Computed values

UK3O2F5 (I41/a) / r²SCAN shifted to the HSE06 gap / refractive index at 589 nm (across c): 1.57 / refractive index at 589 nm (along c): 1.51
Bi2PdNi (P-3m1) / DFT-r2SCAN / resistivity times mean free path along worst axis: 12.6 ×10⁻¹⁶ Ω m²
NiBaAs (P213) / DFT-r2SCAN / plasma frequency: 1.59 eV / rms Fermi velocity: 2.30 ×10⁵ m/s / resistivity times mean free path: 49.4 ×10⁻¹⁶ Ω m²
MoVO5 (Cm) / r²SCAN+U / net moment: 0.0 μB/atom